According to r2SCAN meta-GGA, the (0001) surface of Pd2Cu7 [P-31m] (12.5 Å film) has a density of states N(E) averaged over approximately E$_F$ ± 0.2 eV of 0.325 states/eV per atom. According to SG4, the (100) surface of Ca$_3$Cu$_2$Al$_7$ [C2/m] (4.5 Å thick) has a density of states N(E) averaged over approximately E$_F$ ± 0.2 eV of 0.625 states/eV per atom. According to DFT (PBEsol), the (110) surface of ScHfCu [I4mm] (11.1 Å thick) has a density of states N(E) averaged over approximately E$_F$ ± 0.2 eV of 1.027 states/eV per atom. According to HSE06 hybrid DFT, the (110) surface of Sc$_2$PtPd [Fm$\bar{3}$m] (6.9 Å thick) has a density of states N(E) averaged over approximately E$_F$ ± 0.2 eV of 0.611 states/eV per atom. At the HISS level, CaNi$_2$In$_2$ [I4/mmm] shows a density of states N(E) averaged over approximately E$_F$ ± 0.2 eV of 0.422 states/eV per atom. According to DFT-LDA, the (100) surface of Ag4Al5 [I4/mmm] (4.3 Å film) (remark: doubtful) has a density of states N(E) averaged over approximately E$_F$ ± 0.2 eV of 0.237 states/eV per atom. According to HSE06 hybrid DFT, the (10$\bar{1}$0) surface of Sc$_4$RhCu$_2$Ga [R$\bar{3}$m] (5.3 Å thick) has a density of states N(E) averaged over approximately E$_F$ ± 0.2 eV of 0.595 states/eV per atom. At the HSE06 hybrid DFT level, Rh$_5$Ni$_4$ [I4/mmm] shows a density of states N(E) averaged over approximately E$_F$ ± 0.2 eV of 0.380 states/eV per atom, a spin polarization around the Fermi energy of -29.11 % and a largest local magnetic moment (spin contribution) of 1.242 Bohr magnetons. According to r2SCAN meta-GGA, the (100) surface of V$_8$Mo [I4/mmm] (17.9 Å thick) has a density of states N(E) averaged over approximately E$_F$ ± 0.2 eV of 1.239 states/eV per atom. According to HSE06 hybrid DFT, a (100) film of RhPd4Ni4 (about 8 Å thick (on the ordered crystal's own axes), with Au for the outermost Ni) has a density of states N(E) averaged over approximately E$_F$ ± 0.2 eV of 0.286 states/eV per atom, a spin polarization around the Fermi energy of -35.62 % and a largest local magnetic moment (spin contribution) of 1.298 Bohr magnetons. At the DFT (PBEsol) level, the (100) surface of Ga$_7$Al$_3$ [C2/m] (22.2 Å thick) (remark: doubtful) shows a density of states N(E) averaged over approximately E$_F$ ± 0.2 eV of 0.360 states/eV per atom. At the HSE06 hybrid DFT level, the (10$\bar{1}$0) surface of NiAgCu$_4$ [P$\bar{3}$m1] (9.0 Å thick) shows a density of states N(E) averaged over approximately E$_F$ ± 0.2 eV of 0.231 states/eV per atom, a spin polarization around the Fermi energy of -4.08 % and a largest local magnetic moment (spin contribution) of 0.960 Bohr magnetons. According to HSE06 hybrid DFT, a (101) film of IrAuSn$_4$ (thickness ≈ 11 Å, indexed as {111} in the underlying cubic cell, Pb substituted for the outermost Sn) has a density of states N(E) averaged over approximately E$_F$ ± 0.2 eV of 0.327 states/eV per atom. According to DFT (PBEsol), V$_3$Cr$_2$Ru [P4/mmm] has a density of states N(E) averaged over approximately E$_F$ ± 0.2 eV of 0.701 states/eV per atom, a G$_H$ of 87.85 GPa, a Young's modulus E in the Hill approximation of 236.5 GPa, an elastic stiffness c11 of 458.5 GPa, an elastic stiffness c12 of 154.4 GPa and an elastic stiffness c13 of 152.2 GPa. According to DFT (PBEsol), the (100) surface of Sr2CuO2ClBr [I4mm] (9.8 Å film) has a density of states N(E) averaged over approximately E$_F$ ± 0.2 eV of 0.319 states/eV per atom. According to optB86b-vdW+SOC, Y$_3$Fe$_2$B$_2$N$_3$ [I4/mmm] has a density of states N(E) averaged over approximately E$_F$ ± 0.2 eV of 0.256 states/eV per atom, a largest local magnetic moment (spin contribution) of 1.366 Bohr magnetons and a maximum absolute m$_{orb}$ over all atomic sites of 0.050 Bohr magnetons.